Task: estimate the PBEsol ΔSCF on r2SCAN+rVV10 geometries result for a surface Ir atom (bonded to 9 Ir, and to Cl of the adsorbate; 1.2 Å below the adsorbate-free surface's top heavy atom) beside reacted HCl (split into Cl (on Ir) and H (on Ir)) on Ir(111), with a quarter layer of O in fcc hollows (2×2) (coverage 0.98 per nm²) (remark: other products may be lower).
Answer: core-level Ir 4f7/2 binding energy (from the Fermi level, calibrated to one measured line) 60.60 eV and core-level Ir 4f7/2 binding-energy shift (relative to the substrate's own line) -0.20 eV